DFT results

[r²SCAN] amorphous 1:4:1 indium-gallium-zinc oxide, Ga atom (neighbours O at 1.83, 1.85 and 1.86 Å; H at 1.71 Å; nearest metal In at 3.04 Å; 1.71 Å from the defect) at an O vacancy holding one H (charge +1; as H on metal; the missing O was bonded to 2 Ga and 1 Zn; nearest metals Ga at 1.9 Å, Ga at 1.9 Å, Zn at 2.3 Å, Zn at 3.6 Å and Zn at 3.7 Å) (remark: not checked against measurements; a learned potential made the glass; without the cell's charged background, about 0.2 eV higher per unit of positive charge; with the core hole its sign may differ): initial-state Ga 1s core-level shift (CLS) from the mean Ga binding energy in the defect-free film = 0.81 eV, initial-state gallium 1s core-electron binding energy minus that of the same atom without the defect = 0.69 eV